DFT results

formula; space group; case; method; remark; result
Si3C; P3m1; neutral Si vacancy (site 8 of 9), 36-atom cell, C-rich; PBEsol; doubtful: it includes the strain energy of another functional's geometry; energy of formation 0.1 eV
Si3Sn; P3m1, trigonal; -; PBEsol; -; "elastic constant C44 35.41 GPa; Poisson's ratio ν_H in the Hill approximation 0.264; longitudinal sound velocity v_l (polycrystalline) 5.950 km s⁻¹; transverse sound velocity v_t of the polycrystalline aggregate 3.369 km s⁻¹; θ_D from elastic constants 390.9 K"